* intermetallic Hf5Fe4Ir (P4/mmm): DFT-r2SCAN ⟨V_Bader⟩(Hf) 13.7 Å³, ⟨V_Bader⟩(Fe) 17.1 Å³, ⟨V_Bader⟩(Ir) 22.2 Å³
* CrMn6P4 (chromium manganese phosphide) (P-6m2): DFT-r2SCAN Cr 3d projected DOS at the Fermi level (states/eV per Cr atom) 0.26, Mn 3d projected DOS at the Fermi level (states/eV per Mn atom) 0.46, P 3p projected DOS at the Fermi level (states/eV per P atom) 0.11